{"formula": "gaseous SiH2(NEtMe)", "case": "name: (ethylmethylamido)dihydridosilicon", "xc": "binary-encounter-Bethe (BEB) theory on G0W0 levels//ωB97X-D3(BJ)", "remark": "not checked against measurements", "Maxwellian electron-impact ionization rate coefficient at Te = 2 eV [m³/s]": 7.1e-16, "Maxwellian electron-impact ionization rate coefficient at Te = 3 eV [m³/s]": 4.3e-15, "Maxwellian electron-impact ionization rate coefficient at Te = 5 eV [m³/s]": 2.4e-14, "Maxwellian electron-impact ionization rate coefficient at Te = 10 eV [m³/s]": 1.2e-13}
{"formula": "thermal-mode ALD Mo on Mo(111) (precursor: Mo(C6H6)2, co-reactant: O2)", "case": "doses: 10 Pa for 2 s then 100 Pa for 10 s, with 5 s purges", "xc": "a mean-field microkinetic model on optB88-vdW//rev-vdW-DF2 (worse than guessing on published processes)", "remark": "this model missed its lab check; the growth of metal is probably false, as such processes give oxides; the model has no sink for the precursor's carbon, so any that stays limits growth; saturation is unsure, as dense layers rebuild the surface; self-limited growth, with solid MoO2 favoured", "net areal density of Mo atoms added per cycle at 300 °C [atoms/nm²]": 1.6}
{"formula": "amorphous GaZnO_x (Ga/Zn = 1/1)", "case": "Ga atom (bonded to 4 O; 3.88 Å from the defect) at an O vacancy (charge +2; the missing O was bonded to 2 Ga and 1 Zn; nearest metals Zn at 2.5 Å, Ga at 2.9 Å, Ga at 2.9 Å, Zn at 2.9 Å and Ga at 3.1 Å)", "xc": "r2SCAN", "remark": "not checked against measurements; a learned potential made the glass; includes a lasting rearrangement of the glass; without the cell's charged background, about 0.2 eV higher per unit of positive charge; with the core hole its sign may differ", "Ga 1s BE shift (initial state only) vs. mean Ga BE of the defect-free film [eV]": 0.26, "initial-state contribution to the Ga 1s binding energy shift, referenced to the same atom with no defect present [eV]": 0.21}
{"formula": "As1 Ta1", "sg": "No. 109", "case": "substrate-free layer, 1.17 nm thick, parallel to the (001) plane, asymmetric slab of 8 atomic layers, ordered N adlayer (8.4 atoms/nm²) on the Ta-terminated top surface", "xc": "r2SCAN", "N(EF) per atom of the conductor [states/(eV atom)]": 0.381}
{"formula": "Ga1 P1", "case": "pair made of a P vacancy and a Mg-for-Ga substitution, net charge -2 e", "xc": "r2SCAN", "remark": "such values missed their lab check, which had only other elements; one k-point can split like atoms by about 0.3 eV", "initial-state Ga 2p core-level binding energy shift relative to the pristine crystal for an atom 2.3 Å from the defect center [eV]": -1.12, "initial-state Ga 2p core-level binding energy shift relative to the pristine crystal for an atom 2.5 Å from the defect center [eV]": -0.05, "initial-state Ga 2p core-level binding energy shift relative to the pristine crystal for an atom 2.6 Å from the defect center [eV]": -0.05, "average initial-state P 2p core-level shift (CLS, binding-energy scale) from pristine bulk for 2 atoms in the shell 3.1 Å from the defect center, lower in value of the shell's 2 environments [eV]": -1.11, "P 2p BE(defective) − BE(pristine), initial state only, single atom, higher-valued of 2 kinds of site at 3.1 Å from the defect centre [eV]": -0.96, "P 2p ΔBE (initial state, defective minus perfect crystal, 2-atom average at 3.7 Å from the defect center) [eV]": -0.39}
{"formula": "HfO2", "sg": "Pca21", "case": "Sc on Hf's site next to Ta on Hf's site, charge +1, spin 1/2, about C1 symmetry, nucleus: Sc with 7 O at 2.10 to 2.30 Å, part of the defect, 2.15 Å from the atom with the most spin", "xc": "r2SCAN on HSE06 geometries", "remark": "not checked against measurements; the electron may be partly the host's own", "CQ(⁴⁵Sc) [MHz]": -18.7}
{"formula": "amorphous GaZnO_x (Ga/Zn = 1/2)", "case": "Zn atom (bonded to 4 O at 1.84 to 2.24 Å), defect-free, melt-quenched sample 7", "xc": "r2SCAN with semicore states", "remark": "such values missed their lab check; a learned potential made the glass", "C_Q(⁶⁷Zn) [MHz]": 42.6}
{"formula": "amorphous GaZnO_x (Ga/Zn = 2/1)", "case": "O atom (bonded to 3 Ga; 2.79 Å from the defect) at interstitial H (charge -1; as H on metal; nearest metals Ga at 1.6 Å, Ga at 2.5 Å, Ga at 2.9 Å, Ga at 3.0 Å and Ga at 3.2 Å)", "xc": "LAK on r2SCAN geometries", "remark": "such values missed their lab check; a learned potential made the glass; usually not the lowest form at this charge", "¹⁷O NMR quadrupolar coupling parameter C_Q [MHz]": 5.55}
{"formula": "HI adsorbed on the Ir(111) surface precovered with 2.9 × 10^14 CH2CHCH2/cm²", "case": "1.03 nm² of surface per periodic cell", "xc": "r2SCAN+rVV10//rev-vdW-DF2", "remark": "the same calculation in rev-vdW-DF2 missed its lab check on clean surfaces; an adsorbed state may be short-lived", "E_ads (negative if bound) [eV]": -0.76, "ΔE_ads relative to the clean surface (positive = weaker adsorption) [eV]": 0.10}
{"formula": "hydroxylated monoclinic ZrO2(-111), with 4.5 bridging OH per nm²", "case": "C atom (bonded to 3 H and C) of intact adsorbed Pt(MeCp)Me3, coverage 0.75 per nm²", "xc": "r2SCAN on r2SCAN+rVV10 geometries", "Bader effective charge of carbon in the ground state [e]": -0.03, "Q_Bader of C (final state, incl. core-hole charge) [e]": -1.13, "Bader electrons gained by the adsorbate upon core-hole creation (overestimates the charge transfer)": 0.07}
{"formula": "antipolar orthorhombic (Pbca) ZrO2 with Tb on 12.5% of the cation sites and compensating vacancies on 3.12% of the O sites", "case": "stress-free, one quasi-random Zr28Tb4O62 cell", "xc": "r2SCAN+rVV10", "remark": "not checked against measurements; a more distorted form of the stress-free polar phase is lower", "relative energy with respect to the ferroelectric Pca2_1 phase [meV per formula unit]": -16.9}
{"formula": "RhAl/Al0.67Sc0.33N/RhAl stack in short circuit ((0001)-oriented wurtzite film, Rh-terminated (001) electrodes)", "case": "8 cation planes thick, ordered alloy with zigzag chains of the rarer cation, CsCl-type RhAl strained to fit the film, abrupt single-domain model, polarized from bottom to top, with one N moved from the film's outermost layer into the electrode at the top interface, one per 83 Å², neutral cell", "xc": "PBEsol on r2SCAN+rVV10 geometries", "remark": "not checked against measurements; the electrode is strained by up to 5.3%", "energy cost of moving the N atom from the film into the electrode [eV]": 4.17}
{"formula": "substitutional W on Si sites at the (113) twin boundary in C54 TiSi2", "case": "solute loading 1.4 atoms nm⁻², a the shortest axis, c the longest", "xc": "PBEsol + Landauer transport", "remark": "the same calculation in r2SCAN missed its lab check on pure metals' clean boundaries; may not be converged", "ΔRA relative to the clean boundary [fΩ m²]": 0.050, "RA [fΩ m²]": 1.71, "average reflection probability R [%]": 50.6, "Landauer conductance per unit area [×10¹⁵ S/m²]": 0.2965}
{"formula": "rutile GeO2", "sg": "P42/mnm", "case": "Hg on Ge's site, charge -1, spin 1/2, about D2h symmetry, nucleus: O with 2 Ge at 1.78 Å and 1 Hg at 2.15 Å, 2.15 Å from the atom with the most spin, mean of 2 alike", "xc": "HSE06", "Np↑ − Np↓ in the atom's PAW sphere [electrons]": -0.005}
{"formula": "reaction 2 Ni(acac)2(g) + 7 AlI3(g) + 13/2 H2(g) → Ni2Al3(s) + 4 Al(acac)I2(g) + 13 HI(g)", "case": "acac: acetylacetonate", "xc": "RPBE//rev-vdW-DF2", "remark": "this method missed its lab check, putting depositions too far uphill", "ΔE_elec of reaction [eV]": 0.13, "reaction free energy at 200 °C with each gas at 1 bar [eV]": -0.97, "reaction free energy at 300 °C with each gas at 1 bar [eV]": -1.15, "reaction free energy at 400 °C with each gas at 1 bar [eV]": -1.33}
{"formula": "Be-doped AlSb (F-43m, 2.7×10²⁰ cm⁻³, 1.56% of Al sites substituted)", "case": "periodic impurities in the neutral charge state, lattice vectors from r2SCAN+rVV10 before doping", "xc": "r2SCAN", "remark": "not checked against measurements", "Δ(EV − EF) due to SOC for the undoped host with rigid bands at the same hole concentration p [eV]": 0.101}